Computed values

Ga4PAs2Sb in Amm2; PET-OMAD-S (machine-learned potential); formation energy -0.3 eV/atom
LiNaNb2O6 in Pmm2; LDA (remark: doubtful: it includes the strain energy of another functional's geometry); formation energy -2.8 eV/atom